First-principles data

Compound  Symmetry  Theory  Average distance between Ba and its 7 nearest neighbours [angstrom]  Average distance between Cd and its 7 nearest neighbours [angstrom]
BaCd3Sn2O8  Pm, monoclinic  r2SCAN  2.673  2.461